First-principles data

With r2SCAN, we obtain for CaRhSb (space group P2$_1$3, #198) a V/N of 25 Å3/atom. With r2SCAN, we obtain for SrYb4Si5O17 (space group P21/m) a V/N of 13 Å3/atom.